- clean Mo(110), F atom (bonded to Si, and to Mo of the surface) of intact adsorbed SiF2, adsorption density 0.89 nm⁻²: r²SCAN ΔSCF on r²SCAN+rVV10 geometries (remark: its lab check passed, but had no case like this) F 1s core-level binding energy (CLBE, Fermi-level reference, aligned to one measured peak) 685.29 eV
- fluorinated wurtzite-phase ZnO(10-10) carrying 11.9 F/nm², F atom (bonded to Mo, and to Zn of the surface; one of 2 alike) of intact adsorbed MoF6, adsorption density 0.75 nm⁻²: PBEsol ΔSCF on r²SCAN+rVV10 geometries (remark: its lab check passed, but had no case like this; the surface is metastable, as it has a lower form; partly dissociated, with a bond stretched by over 18%; at best metastable, as a reacted form is lower; a bond of the surface opens) F 1s binding energy (referenced to the vacuum level of the adsorbate-free surface, calibrated to one measured line) 691.45 eV
- bare Ta(110), F atom (in FS; bonded to S) of reacted SF6 (split into FS (on Ta) and 5 × F (on Ta)), coverage 0.81 per nm²: r²SCAN ΔSCF on r²SCAN+rVV10 geometries (remark: its lab check passed, but had no case like this; other products may be lower) F 1s core-level binding energy (CLBE, Fermi-level reference, aligned to one measured peak) 683.45 eV
- bare C54-TiSi2(001), F atom (bonded to Ti; one of 2 alike) of intact adsorbed TiF4, coverage 0.64 per nm²: PBEsol ΔSCF on r²SCAN+rVV10 geometries (remark: its lab check passed, but had no case like this; the thin slab distorts; the surface is metastable, as it has a lower form) F 1s core-level binding energy (CLBE, Fermi-level reference, aligned to one measured peak) 684.01 eV
- clean (0001) surface of β-Si3N4, F atom (bonded to C; F-C 1.33 Å; one of 6 alike) of intact adsorbed octafluorocyclobutane, adsorption density 0.67 nm⁻²: HSE06 ΔSCF on r²SCAN+rVV10 geometries (remark: its lab check passed, but had no case like this; the surface is metastable, as it has a lower form; at best metastable, as a reacted form is lower; less sure, as electrons probably drifted into a level that the hole pulls down) F 1s binding energy (referenced to the vacuum level of the adsorbate-free surface, calibrated to one measured line) 694.67 eV
- amorphous HfO2/amorphous InGa3Zn2O8 heterostructure, added F atom (bonded to 2 Hf at 2.14 to 2.16 Å with an angle of 100°; 0.5 Å into the amorphous HfO2 from the interface) at an O vacancy with added 2 F (charge 0; 0.2 Å into the amorphous HfO2 from the interface) in a stack: r²SCAN ΔSCF on HSE06 geometries (remark: atoms' shifts narrowly missed their lab check; one small model of the interface; includes a wider rearrangement of the stack; a lower structure may be missing) core-level F 1s binding energy (on a scale that puts the mean O 1s line of the amorphous HfO2 at 531 eV, calibrated to one measured line of each element) 686.37 eV
- bare cubic TaN(100), distorted, F atom (in CF2; bonded to C; one of 2 alike) of reacted CF3 (split into CF2 (on Ta) and F (on Ta)), coverage 0.65 per nm²: RPBE ΔSCF on r²SCAN+rVV10 geometries (remark: its lab check passed, but had no case like this; the thin slab distorts; the surface is metastable, as it has a lower form; the slab is probably too thin, so it may be 0.4 eV off; other products may be lower) F 1s core-level binding energy (CLBE, Fermi-level reference, aligned to one measured peak) 685.40 eV
- clean (1-102) face of Al2O3 in the alpha phase, F atom (bonded to Al of the surface; accepting an H bond from O) of reacted HF (split into F (on Al) and H (on O)), adsorption density 0.82 nm⁻²: PBEsol ΔSCF on r²SCAN+rVV10 geometries (remark: its lab check passed, but had no case like this; other products may be lower) F 1s binding energy (referenced to the vacuum level of the adsorbate-free surface, calibrated to one measured line) 689.76 eV
- clean (110) surface of GaAs, F atom (bonded to Ga of the surface; F-surface Ga 1.76 Å) of reacted NF3 (split into FN (on As and Ga) and 2 × F (on Ga)), adsorption density 0.74 nm⁻²: HSE06 ΔSCF on r²SCAN+rVV10 geometries (remark: its lab check passed, but had no case like this; other products may be lower) F 1s binding energy (referenced to the vacuum level of the adsorbate-free surface, calibrated to one measured line) 688.38 eV
- clean (110) surface of InP, F atom (bonded to In of the surface; one of 2 alike) of reacted SF6 (split into F3S (with no bond to the surface), 2 × F (on In) and F (on P)), adsorption density 0.68 nm⁻²: PBEsol ΔSCF on r²SCAN+rVV10 geometries (remark: its lab check passed, but had no case like this; other products may be lower) F 1s binding energy (referenced to the vacuum level of the adsorbate-free surface, calibrated to one measured line) 688.96 eV
- clean (10-10) surface of AlN, F atom (bonded to Al of the surface) of reacted BF3 (split into BF2 (on Al and N) and F (on Al)), adsorption density 1.08 nm⁻²: r²SCAN ΔSCF on r²SCAN+rVV10 geometries (remark: its lab check passed, but had no case like this; other products may be lower) F 1s binding energy (referenced to the vacuum level of the adsorbate-free surface, calibrated to one measured line) 689.23 eV
- hydroxylated monoclinic HfO2(-111), with 2.3 terminal OH and 2.3 bridging OH per nm², F atom (bonded to C) of intact adsorbed CH2F2, coverage 0.76 per nm²: HSE06 ΔSCF on r²SCAN+rVV10 geometries (remark: its lab check passed, but had no case like this) F 1s binding energy (referenced to the vacuum level of the adsorbate-free surface, calibrated to one measured line) 693.10 eV
- amorphous Al2O3/amorphous In3GaZn2O8 heterostructure, added F atom (bonded to 1 Al at 1.73 Å; 0.3 Å into the amorphous Al2O3 from the interface) at an O vacancy with added H and F (charge +2; 1.5 Å into the amorphous Al2O3 from the interface) in a stack: r²SCAN ΔSCF on HSE06 geometries (remark: atoms' shifts narrowly missed their lab check; one small model of the interface; includes a wider rearrangement of the stack) core-level F 1s binding energy (on a scale that puts the mean O 1s line of the amorphous Al2O3 at 531 eV, calibrated to one measured line of each element) 685.59 eV
- bare bixbyite In2O3(111), F atom (bonded to 2 In of the surface; F-surface In 2.20 to 2.24 Å; one of 2 alike) of reacted NF3 (split into NO (with O from the slab, on O) and 3 × F (on In)), coverage 0.56 per nm²: r²SCAN ΔSCF on r²SCAN+rVV10 geometries (remark: its lab check passed, but had no case like this; other products may be lower) F 1s binding energy (referenced to the vacuum level of the adsorbate-free surface, calibrated to one measured line) 688.94 eV
- O-covered Ir(111) (0.25 ML, fcc sites, 2×2), F atom (bonded to C; one of 2 alike) of intact adsorbed CF3, adsorption density 0.98 nm⁻²: PBEsol ΔSCF on r²SCAN+rVV10 geometries (remark: its lab check passed, but had no case like this; a bond of the surface opens) F 1s core-level binding energy (CLBE, Fermi-level reference, aligned to one measured peak) 686.69 eV
- bare m-ZrO2(-111) surface, F atom (bonded to N; one of 3 alike) of intact adsorbed NF3, adsorption density 0.75 nm⁻²: HSE06 ΔSCF on r²SCAN+rVV10 geometries (remark: its lab check passed, but had no case like this; at best metastable, as a reacted form is lower; less sure, as electrons probably drifted into a level that the hole pulls down) F 1s binding energy (referenced to the vacuum level of the adsorbate-free surface, calibrated to one measured line) 694.06 eV
- α-cristobalite SiO2(101) with 2.4 OSiMe3 and 2.4 OH per nm², F atom (bonded to Ti; one of 4 alike) of intact adsorbed TiF4, coverage 0.61 per nm²: PBEsol ΔSCF on r²SCAN+rVV10 geometries (remark: its lab check passed, but had no case like this; one of several forms of this termination) F 1s binding energy (referenced to the vacuum level of the adsorbate-free surface, calibrated to one measured line) 690.47 eV
- Si0.5Ge0.5(100) surface with OH bound to the Si atom and H to the Ge atom of each dimer, on alternating sides of the row, F atom (bonded to Cl; accepting an H bond from O; one of 3 alike) of intact adsorbed ClF3, adsorption density 0.82 nm⁻²: HSE06 ΔSCF on r²SCAN+rVV10 geometries (remark: one random arrangement of the alloy; at best metastable, as a reacted form is lower; less sure, as electrons probably drifted into a level that the hole pulls down) F 1s binding energy (referenced to the vacuum level of the adsorbate-free surface, calibrated to one measured line) 688.21 eV
- clean (100) surface of MgO, F atom (bonded to C, and to Mg of the surface; F-C 1.52 Å, F-surface Mg 2.08 Å) of intact adsorbed hexafluorobutadiene, adsorption density 0.71 nm⁻²: PBEsol ΔSCF on r²SCAN+rVV10 geometries (remark: its lab check passed, but had no case like this; at best metastable, as a reacted form is lower) F 1s binding energy (referenced to the vacuum level of the adsorbate-free surface, calibrated to one measured line) 690.22 eV
- amorphous HfO2 between Ti3AlC(001) electrodes, added F atom (bonded to 1 Al at 1.95 Å and 2 Hf at 2.28 to 2.30 Å; 1.8 Å into the amorphous HfO2 from the electrode's outer plane) at F on O's site (1.8 Å into the amorphous HfO2 from the electrode's outer plane) in a stack: PBEsol ΔSCF on r²SCAN geometries (remark: atoms' shifts narrowly missed their lab check; one small model of the interface; the stack's own moments are left out; the oxide's binding energies are probably too high) F 1s XPS peak position in binding energy (E_F = 0, calibrated to one measured peak) 686.51 eV
- Si(100)-(2×1):F with F–Si–Si–F dimers, surface F atom (bonded to Si, and to Al of the adsorbate; 0.1 Å above the adsorbate-free surface's top heavy atom) beside intact adsorbed AlMe3, adsorption density 0.85 nm⁻²: r²SCAN ΔSCF on r²SCAN+rVV10 geometries (remark: its lab check passed, but had no case like this; at best metastable, as a reacted form is lower) F 1s binding energy (referenced to the vacuum level of the adsorbate-free surface, calibrated to one measured line) 692.57 eV
- 4H-SiC slab with SiO2-covered polar surfaces, added F atom (bonded to 1 C at 1.42 Å; 0.5 Å into the amorphous SiO2 from the interface at the C face (000-1) of 4H-SiC) at a C dangling bond (backed by three Si) with added F (charge 0; 0.2 Å into the 4H-SiC from the interface at the C face (000-1) of 4H-SiC) in a stack: HSE06 ΔSCF (remark: atoms' shifts narrowly missed their lab check; one small model of the interface) F 1s XPS peak position in binding energy (4H-SiC VBM at zero, calibrated to one measured peak) 684.18 eV
- bare TiO2 rutile (110) surface, F atom (in F4Mo; bonded to Mo; F-Mo 1.91 Å) of reacted MoF6 (split into F4MoO (with O from the slab, on O and Ti) and 2 × F (on Ti)), adsorption density 0.87 nm⁻²: PBEsol ΔSCF on r²SCAN+rVV10 geometries (remark: its lab check passed, but had no case like this; other products may be lower) F 1s binding energy (referenced to the vacuum level of the adsorbate-free surface, calibrated to one measured line) 689.00 eV
- pristine CoSi2(111) terminated by a complete Si–Co–Si triple layer, F atom (bonded to Ta; one of 3 alike) of intact adsorbed TaF5, adsorption density 0.91 nm⁻²: RPBE ΔSCF on r²SCAN+rVV10 geometries (remark: its lab check passed, but had no case like this; partly dissociated, with a bond stretched by over 18%) F 1s core-level binding energy (CLBE, Fermi-level reference, aligned to one measured peak) 684.92 eV